{"compound": "InGaZnO4", "space_group": "P2/m", "system": "Al at the Ga position adjacent to a native O interstitial (Al_{Ga}–O_{i}), row-ordered Ga/Zn, charge state 0, Cs symmetry", "method": "RPBE at r2SCAN's lattice", "O–O bond length at the defect [angstrom]": 1.458, "mean separation of the defect's aluminum atom from 5 neighbouring oxygen atoms [angstrom]": 1.847}
{"compound": "β-Ga2O3", "system": "native O interstitial (O_{i}), defect charge +1, O site with CN = 3, C1 point symmetry", "method": "PBEsol at r2SCAN's lattice", "O–O bond length at the defect [angstrom]": 1.346}
{"compound": "cubic In2O3", "system": "Ga at the In position adjacent to a native O interstitial (Ga_{In}–O_{i}), defect charge 0, C1 point symmetry", "method": "r2SCAN", "O–O bond length at the defect [angstrom]": 1.487, "net spin magnetic moment [Bohr magnetons]": 0}
{"compound": "α-quartz SiO2", "system": "Sn at the Si position adjacent to a native O interstitial (Sn_{Si}–O_{i}), defect charge 0, C1 point symmetry", "method": "RPBE at r2SCAN's lattice", "O–O bond length at the defect [angstrom]": 1.528}
{"compound": "HfO2(-111) (monoclinic, hydroxylated, 2.3 terminal OH nm⁻² + 2.3 bridging OH nm⁻²)", "system": "O atom (bonded to O) of intact adsorbed O3, surface coverage 0.76 nm⁻²", "method": "r2SCAN+rVV10", "d(O–O) [angstrom]": 1.26, "z − z(top heavy atom of the adsorbate-free surface) [angstrom]": 0.4}